zincblende GeSi, (110) surface, hydrogen-terminated film, 7.8 Å thick / GGA-PBEsol / nucleus-to-nucleus film thickness excluding hydrogen atoms: 5.841 Å / minimum interatomic distance excluding H atoms: 2.390 Å
InGaSe2 (indium gallium selenide), Zn substituting for In in a sheet, 1 of 9 replaced / GGA-PBE (remark: doubtful) / work function φ: 5.7 eV
IrAl intermetallic, (110)-oriented slab, ≈11 Å thick, Al → Pt substitution at the outermost Al sites / LDA (VWN) (remark: doubtful) / electronic DOS in a window of about ±0.2 eV centered on the Fermi energy: 0.555 states/eV per atom
Hf5Si3 (hafnium silicide) (No. 193), neutral Si vacancy, silicon-rich, 32 atoms/cell / GGA-PBE / defect formation enthalpy ΔHf: 3.9 eV
Ge2MoSi2W (No. 99), (110) surface, 9.3 Å thin film / r²SCAN / work function φ: 4.3 eV
AuSn4, (001) film, about 10 Å thick, with Bi for the outermost Sn / GGA-PBE / electronic DOS in a window of about ±0.2 eV centered on the Fermi energy: 0.379 states/eV per atom
MgZn3O4 (magnesium zinc oxide) (No. 38) / GGA-PBEsol (remark: doubtful) / low-frequency dielectric constant: 8
In2SSe (No. 186), 2D slab, 2 layers thick / HSE06@PBE (remark: doubtful) / ionisation energy: 6.1 eV
InGa2P3 (indium gallium phosphide) (No. 44), (010) surface, 11.8 Å thin film / HSE06@PBE / computed smallest direct gap: 2.201 eV
YSc3InN5 (Imm2), (010) surface, 9.2 Å film / GGA-PBEsol / CBM depth below vacuum: 3.2 eV
rock-salt PbSe (Fm-3m), (001) surface, 12.4 Å film / WC / CBM depth below vacuum: 3.5 eV [measured: PbSe (Fm-3m): electron affinity 4.2 eV]
GeSiZr2 (No. 11), Nb substituting for Zr (next to 3 Ge and 4 Si), doped with 25% niobium / MS2 / electronic DOS in a window of about ±0.4 eV centered on the Fermi energy: 0.377 states/eV per atom